Simulation summary

When Ta substituting for Mo (next to 8 Mo) in Mo3Re (P4/mmm) (4.17% Ta) is calculated with r2SCAN meta-GGA, the unit cell dimension a is 4.445 Å, the c-axis lattice parameter is 3.142 Å, the avg. dopant–NN distance (8 neighbors) is 2.741 Å and the lattice volume change on a per-atom basis is 0.403 %.
When AsGa3Sb2(010) (Imm2) (6.4 Å thick) is calculated with DFT-LDA, the ionization potential is 5.02 eV.
When CNV2 (P4/mmm) is calculated with DFT-LDA, the enthalpy of formation is -1.02 eV atom⁻¹.
We ran MACE-MPA-0 (machine-learned potential) on iron palladium (P6_3/mmc) and found that its atomic volume is 14.1 Å3/atom.
We ran DFT (PBEsol) on BrCl3Cs4 (Im-3m) and found that its bulk modulus B0 is 18 GPa.
We ran r2SCAN meta-GGA on a 2D sheet of SSb2Te2 (remark: doubtful: it includes the strain energy of another functional's geometry) and found that its mixing energy relative to isostructural Sb2Te3 and Sb2S3 sheets is 30.34 meV/atom.
When a neutral missing Si atom (next to 4 Si) in CSi3 (P-4m2) (Si-rich limit, 32-atom supercell) is calculated with DFT (PBEsol), the E_form is -1.00 eV.
When Hf2TiC3 (P-3m1) is calculated with DFT (PBEsol), the lowest optical phonon frequency at Γ (imaginary shown as negative) is 124.5 1/cm.
When a neutral S vacancy (site 2 of 3) in ZrSnS3Se (P3m1) (24-atom cell, from the pure elements) is calculated with PET-OMat-S+D3(BJ) (machine-learned potential), the E_form is 3.81 eV.
We ran rev-vdW-DF2 on the (11-20) surface of AlBNP (P3m1) (4.8 Å film) and found that its conduction band minimum below the vacuum level is 4.18 eV.
When a 2D sheet of α-hafnium nitride bromide (layer count 1) is calculated with rVV10, the ionization potential is 6.18 eV.
When a neutral missing Sn atom in BiSbSe4Sn (R3m) (calculated in a cell of 28 atoms) is calculated with rev-vdW-DF2, the avg. 1NN radial relaxation around the defect (+ outward, − inward) is -0.099 Å and the largest atomic shift in the host crystal is 0.152 Å.
When HfN2W(11-20) (P-6m2) (8.8 Å thick) is calculated with DFT (PBE), the mean nearest-neighbour distance is 2.130 Å, the slab thickness between the outermost nuclei is 7.553 Å and the shortest nearest-neighbor distance is 2.018 Å.
We ran r2SCAN meta-GGA on Al5As3P2(100) (I-4m2) (7.9 Å thick) and found that its surface formation energy is 0.91 J/m^2.
We ran DFT (PBEsol) on a neutral missing Nb atom in K3Nb2O9Ta (Amm2) (calculated in a cell of 30 atoms) (remark: doubtful: the moment doesn't fit the electron count, so bands are partly filled on this k-mesh) and found that its total spin moment ms of the cell is 2.898 μB and its largest on-site spin moment is 0.817 μB.
When Mg4Se3Te(11-20) (R3m) (8.7 Å thick) is calculated with DFT (PBE), the computed band-gap energy is 2.32 eV.
When a 2D sheet of HgS3Sb is calculated with DFT (PBE), the conduction band minimum below the vacuum level is 4.88 eV.
When a neutral Ga-on-Al antisite (site 1 of 3) in Al3B2GaN6 (Cm) (relative to the pure elements, supercell of 36 atoms) is calculated with DFT-LDA (remark: doubtful: it includes the strain energy of another functional's geometry), the E_form is 1.90 eV.
We ran DFT-LDA on HfTiN2 (P-6m2) and found that its DOS within ~0.4 eV of EF is 0.290 states/eV per atom.
We ran GLLB-SC on Ge3Si2Sn (Imm2) and found that its mh* (harmonic average over directions) is 0.113 mₑ.
We ran r2SCAN meta-GGA on CGe3(11-20) (P-6m2) (5.4 Å thick) (remark: doubtful: it includes the strain energy of another functional's geometry) and found that its surface formation energy is 0.35 J/m^2.
We ran r2SCAN meta-GGA on Ge incorporated on the Si sublattice (next to 2 Hf, 6 Si, 1 Ti and 3 W) in HfSi4TiW2 (Pmm2) (6.25% Ge-doped) (remark: doubtful: the cells may differ in a second way, such as a distortion that only some of them made, so their differences needn't come from the stated change) and found that its unit cell dimension a is 3.041 Å, its lattice constant b is 7.823 Å, its c-axis lattice parameter is 5.248 Å, its avg. dopant–NN distance (12 neighbors) is 2.861 Å and its lattice volume change on a per-atom basis is 0.483 %.
We ran r2SCAN meta-GGA on Al2AsP (P1) (remark: doubtful) and found that its effective mass of electrons is 0.32 mₑ.
When ilmenite CdSnO3 (R-3) is calculated with DFT (PBEsol), the atomic volume is 13.1 Å3/atom.
We ran r2SCAN meta-GGA on N incorporated on the B sublattice in BMo3 (Cmcm) (substitution level 1/6) and found that its ΔE_sub is 1.16 eV.
When rubidium trisulfide(100) (Cmc2_1) (7.6 Å thick) is calculated with HSE06@PBE, the computed min. direct gap is 2.686 eV.
When inverse spinel magnesium orthostannate (Imma) is calculated with HSE03, the computed widest DOS gap near the Fermi level EF is 3.965 eV and the computed energy gap between occupied and unoccupied states is 3.965 eV.
When a 2D sheet of SSeW is calculated with HSE06@PBE (remark: doubtful), the conduction band minimum below the vacuum level is 3.63 eV.
We ran DFT (PBE) on a neutral missing In atom in spinel zinc indate (Fd-3m) (calculated in a cell of 28 atoms) and found that its total spin moment ms of the cell is 3 μB and its largest on-site spin moment is 0.370 μB.
We ran DFT (PBEsol) on AuCuIn8Mn2 (P422) (remark: not the ground state) and found that its atomic volume is 20.4 Å3/atom.
We ran DFT (PBEsol) on Ru incorporated on the Fe sublattice (next to 4 Co, 4 Fe and 4 Ni) in Co3Fe6Ni2Pd (Cmmm) (8.33% Ru-doped) and found that its unit cell dimension a is 5.076 Å, its lattice constant b is 15.27 Å, its c-axis lattice parameter is 3.485 Å, its avg. dopant–NN distance (12 neighbors) is 2.508 Å and its lattice volume change on a per-atom basis is 0.251 %.
We ran HSE06 hybrid DFT on GeSnTe2(010) (Cm) (4.3 Å thick) and found that its conduction band minimum below the vacuum level is 3.71 eV.